Calculated properties

compound & symmetry & theory & remark & formation energy per atom [eV/atom] \\
\hline
MoPt5 & No. 189 & r2SCAN meta-GGA & - & -0.18 \\
KAgBr2 & No. 129 & r2SCAN meta-GGA & - & -1.25 \\
In5GaP6 & P3m1 & PET-MAD-S 1.6 (machine-learned potential) & - & -0.37 \\
Sr3Ga2SnSi & No. 44 & r2SCAN meta-GGA & - & -0.64 \\
Ca2Rh3Cu & R-3m & optB88-vdW & doubtful: it includes the strain energy of another functional's geometry & -0.49 \\
Zr4Ag & I4/mmm & BLYP & - & -0.06 \\
RaNiBr6 & No. 166 & rSCAN & doubtful: it includes the strain energy of another functional's geometry & -1.18 \\
WMo2VC4 & No. 25 & r²SCAN-L & doubtful: it includes the strain energy of another functional's geometry & -0.20 \\
HfRh2Ni & No. 123 & AM05 & - & -0.68 \\
Ba2SrCl6 & No. 189 & PET-OMat-S (machine-learned potential) & - & -2.70 \\
Rb2Ag2ThO4 & No. 12 & r2SCAN meta-GGA & - & -1.87 \\
CaMgSe2 & No. 123 & DFT-LDA & - & -1.65 \\